DFT results

At the GGA-PBEsol level, MgCsRbCl$_{4}$ [I4mm, #107] shows an ε$_{s}$ of 7.6.
According to r²SCAN, Pb$_{4}$ZnSe$_{2}$Te$_{3}$ [I-4m2, #119] (constrained to the ZnHg$_{4}$Se$_{2}$Te$_{3}$ lattice) has a minimum optical phonon frequency ω$_{min}$ at the Γ point (imaginary modes negative) of -73.39 cm⁻¹.
According to r²SCAN, Rh$_{4}$Y$_{3}$La [Cm, #8] has an average DOS within approximately ±0.4 eV of the Fermi level of 0.406 states/eV per atom, a highest Gamma-point phonon wavenumber of the calculated cell of 165.3 cm⁻¹ and an energy of mixing ΔE$_{mix}$ (reference states: LaRh and YRh, both in space group Cmcm) of 8.131 meV atom⁻¹.
According to GGA-PBEsol, CuPdSc$_{2}$ [P4/mmm, #123] (constrained to the Sc$_{2}$PdAg lattice) has an average DOS within approximately ±0.2 eV of the Fermi level of 0.818 states/eV per atom, an avg. Fermi velocity v$_{F}$ of 4.476 10⁵ m/s, a direction-averaged Drude plasma frequency of 5.540 eV, an in-plane Drude plasma frequency of 5.649 eV, a c-axis unscreened plasma energy of 5.314 eV and a direction-averaged resistivity scaling figure of merit (ρ$_{0λ}$) of 8.468 10⁻¹⁶ Ω m².
At the MACE-MPA-0 (machine-learned potential) level, ordered Mg$_{0.5}$Zn$_{0.5}$Sr [Fm-3m, #225] shows a mean atomic volume of 33.3 Å3/atom.
At the HSE level, Hf4Ir4Bi3Sb [P-43m] shows a mean atomic volume of 21.5 Å3/atom.
According to r²SCAN, Cd$_{2}$AgCuBa$_{2}$S$_{5}$ [Cm, #8] (under biaxial strain of +2.25% in the (001) plane) has a minimum optical phonon frequency ω$_{min}$ at the Γ point (imaginary modes negative) of 41.62 cm⁻¹.
According to PET-OMat-S (machine-learned potential), Mg$_{2}$LiNS [P4/mmm, #123] has a minimum optical phonon frequency ω$_{min}$ at the Γ point (imaginary modes negative) of 55.09 cm⁻¹.